rev-vdW-DF2 run on La₆LuO₂Sc (space group Fm3̄m) (remark: doubtful: it includes the strain energy of another functional's geometry) finished: formation energy = -1.23 eV per atom
r2SCAN run on Ba2CaTe3 (space group P-3m1) finished: formation energy = -2.03 eV per atom
PBEsol run on KSeBiS (space group Cm) finished: formation energy = -0.71 eV per atom
HSE06 run on Mg₆NTl₂ (space group Fm3̄m) finished: formation energy = -0.22 eV per atom
SevenNet-0 (machine-learned potential) run on RbVSe2 (space group I-4m2) finished: formation energy = -0.83 eV per atom
vdW-DF run on Ag₅Ba (space group F4̄3m) finished: formation energy = -0.20 eV per atom
r2SCAN+SOC run on SrMgAu2Ga2 (space group P-3m1) finished: formation energy = -0.66 eV per atom
PET-OMat-S (machine-learned potential) run on AgCdCuS₂Se₂Sn (space group P1) finished: formation energy = -0.37 eV per atom